| compound | system | theory | remark | result |
|---|---|---|---|---|
| gas-phase ion-pair formation e⁻ + YH(OiPr)2 → Y(OiPr)2⁺ + H⁻ + e⁻ | - | ωB97M-V//ωB97X-D3(BJ) | not checked against measurements | thermochemical threshold Eth(0 K) 7.55 eV |
| amorphous SiO2 with a monoclinic HfO2(001) overlayer | Hf atom (bonded to 6 O at 2.10 to 2.60 Å and 1 Hf at 3.56 Å; 1.8 Å from the defect's centre; 6.4 Å into the monoclinic HfO2 from the other interface) at an O vacancy (charge -2; 5.9 Å into the monoclinic HfO2 from the interface) in a stack | PBEsol ΔSCF on HSE06 geometries | atoms' shifts narrowly missed their lab check; one small model of the interface; the frozen core made Hf's shifts 21% too large in test molecules | Hf 4f core-level shift relative to the mean binding energy inside the defect-free monoclinic HfO2 -1.59 eV; Hf 4f initial-state BE shift relative to the average for atoms inside pristine monoclinic HfO2 -0.73 eV; final-state component of the Hf 4f CLS vs. the mean line in the interior of pristine m-HfO2 -0.86 eV |